DFT results

Within r²SCAN, CeMo2Si2C in P4/mmm is found to have a net magnetization of 0.00 μB/atom.
SrCd2 in P6/mmm was studied in r2SCAN+rVV10, where its net magnetization equals 0.00 μB/atom.
Within HSE, KDyS2 in R-3m (remark: 4f levels left out) is found to have a computed VBM–CBM gap of 3.21 eV.
Sr3PbMgO6 in R-3c (no spin) was studied in r²SCAN, where its crystal density equals 6.03 g/cm3 and its E_coh per atom equals 4.90 eV per atom.